Task: estimate the r2SCAN+rVV10 result for titanium-doped wurtzite Zn₀.₆₇Mg₀.₃₃O (2.08% of the cation sites) with 2.08% compensating cation vacancies (fully relaxed Zn₃₀Mg₁₆TiO₄₈ supercell, one special quasi-random structure) (remark: not checked against measurements).
Answer: cell length a 3.250 Å and c-axis lattice parameter 5.138 Å

Task: estimate the LDA result for Yb-doped wurtzite AlN with Yb on 25% of cation sites (fully relaxed Al₃₆Yb₁₂N₄₈ supercell, one special quasi-random structure) (remark: not checked against measurements).
Answer: cell length a 3.247 Å and c-axis lattice parameter 5.036 Å

Task: estimate the PBEsol result for the perovskite phase of SrTiO₃ ((111) film clamped to the lattice of SrNbO3, space group Cc, pseudocubic axes a ≤ b ≤ c) (remark: not checked against measurements).
Answer: a-axis length 3.950 Å, b 3.955 Å, c-axis lattice constant 3.955 Å, V/f.u. 61.70 Å3, average bond angle at anions shared by neighboring octahedra 168.8 ° and max. cell-angle deviation from 90° 1.7 °

Task: estimate the r²SCAN result for zinc blende Ga0.75Sc0.25N with Lu on 16.7% of the cation sites (stress-free, one quasi-random Ga28Sc12Lu8N48 cell) (remark: not checked against measurements).
Answer: cell length a 4.694 Å